Computed values

[r2SCAN+rVV10//rev-vdW-DF2] solid Li2(diglyme)(hfac)2(H2O), molecular crystal in P-1 with Z = 2 in the primitive cell, ordered approximant of a disordered structure (remark: the same calculation in rev-vdW-DF2 missed its lab check on differences between like compounds): sublimation enthalpy at 298 K = 192.2 kJ/mol
[rev-vdW-DF2] bare CoSi2(111), ending in a Si-Co-Si trilayer, ordered monolayer of the carboxylic acid C9H18O2 (R-COOH → RCOO* + ½ H2, R = octyl) (remark: not checked against measurements; a small difference, which magnifies errors; at one density or more, includes a rearrangement of the surface): reaction energy per added molecule (on going from 4.10 to 5.47 per nm², negative if favourable) = 1.4 eV